Calculated properties

Within r2SCAN ΔSCF, a gold substitutional on aluminum (AuAl) in α-alumina (charge +2, atom: Au with 6 O at 1.98 to 2.00 Å, part of the defect) (remark: such values missed their lab check, which had only other elements; the frozen core may make Au's shifts too large) is found to have a core-level Au 4f binding-energy shift (relative to Au on Al's site at charge -2) of 7.97 eV, an initial-state part of the Au 4f shift (relative to Au on Al's site at charge -2) of 9.83 eV and a final-state (screening) part of the Au 4f shift (relative to Au on Al's site at charge -2) of -1.86 eV.
Al on Si's site next to Au on Si's site in diamond cubic Si in Fd-3m (charge -2, atom: Au with 3 Si at 2.36 Å and 1 Al at 2.47 Å, part of the defect) was studied in r2SCAN ΔSCF (remark: such values missed their lab check, which had only other elements; the reference defect: the ground state's spin is unsure; one k-point can split like atoms by about 0.3 eV; the frozen core may make Au's shifts too large; less sure, as charge may have moved towards the hole), where its core-level Au 4f binding-energy shift (relative to Au on Si's site at charge -1) equals -0.34 eV and its final-state (screening) part of the Au 4f shift (relative to Au on Si's site at charge -1) equals 0.15 eV.